First-principles data

Formula	System	Theory	Remark	Initial-state part of the V 2p3/2 shift (relative to V bonded to 4 O in gaseous VO(OiPr)3) [eV]
dimerized Si(100) (2×1) with a monolayer of H, one on each dimer atom	V atom (in C6H14O3V; bonded to 3 O, and to Si of the surface) of the adsorbed product of the step Si-H* + VO(OiPr)3 → Si-VO(OiPr)2* + iPrOH, coverage 0.85 per nm²	r2SCAN ΔSCF on r2SCAN+rVV10 geometries	not checked against measurements; the product may have lower forms; less sure for a transition metal in a compound	0.05